Calculated properties

gaseous CoBr2, name: cobalt dibromide
functional: G0W0@ωB97X-D3(BJ)//ωB97X-D3(BJ)
remark: not checked against measurements
electron binding energy of occupied level 7, numbered downward from the highest with degenerate levels taken together: 12.0 eV
electron binding energy of occupied level 8, numbered downward from the highest with degenerate levels taken together: 12.1 eV
electron binding energy of occupied level 9, numbered downward from the highest with degenerate levels taken together: 12.6 eV
electron binding energy of occupied level 10, numbered downward from the highest with degenerate levels taken together: 13.9 eV
electron binding energy of occupied level 11, numbered downward from the highest with degenerate levels taken together: 14.6 eV
electron binding energy of occupied level 12, numbered downward from the highest with degenerate levels taken together: 15.1 eV

gaseous WO2(NMe2)2, name: bis(dimethylamido)dioxotungsten
functional: G0W0@ωB97X-D3(BJ)//ωB97X-D3(BJ)
remark: not checked against measurements
electron binding energy of occupied level 7, numbered downward from the highest with degenerate levels taken together: 12.5 eV
electron binding energy of occupied level 8, numbered downward from the highest with degenerate levels taken together: 12.8 eV
electron binding energy of occupied level 9, numbered downward from the highest with degenerate levels taken together: 13.1 eV
electron binding energy of occupied level 10, numbered downward from the highest with degenerate levels taken together: 13.6 eV
electron binding energy of occupied level 11, numbered downward from the highest with degenerate levels taken together: 13.6 eV
electron binding energy of occupied level 12, numbered downward from the highest with degenerate levels taken together: 14.4 eV